First-principles data

* [Hf(HPO4)(OH)(H2O)4]+ in water, pentagonal bipyramidal, singlet, ligand bound by 2 phosphoryl O, protonated at phosphoryl O; ligand, in any protonation state: phosphate: ωB97M-V/SMD//B3LYP-D4 with no outer waters q_IAO(Hf) 1.73 e, HPO4 ligand charge (IAO) -1.27 e, IAO partial charge of the OH ligand -0.35 e, mean IAO charge of the aqua ligands 0.22 e, intrinsic atomic orbital (IAO) charge of the most positive hydrogen 0.450 e